[Bi(HO₂)₂(H₂O₂)(OH)]⁰(aq), distorted seesaw, singlet, ligand bound by 2 O and 1 OH, protonated at O ×3 and coordinated O; ligand, in any protonation state: peroxide / ωB97M-V/SMD//B3LYP-D4 with no outer waters / lowest Wiberg bond order from Bi to the ligand's O 0.57 / highest Wiberg bond order from Bi to the ligand's O 0.59 / Wiberg bond order from Bi to the ligand's OH 0.10 / bond order between bismuth and coordinated OH⁻ from Wiberg analysis 0.65